## chalcopyrite BeSnAs₂
at 0 K, r2SCAN results
largest clamped Pockels coefficient r: 1.37 pm/V
largest clamped n³r over the permittivity along the field: 4.19 pm/V
clamped n³r in the best direction: 55.2 pm/V